DFT results

Calculations on Sr4GeTeI2 (space group P2/m) (+3% uniaxial strain along [100], other dimensions held) with rev-vdW-DF2 yield a strain energy per atom of 4.734 meV atom⁻¹ and a σ_uniaxial (tensile > 0) of 1.281 GPa.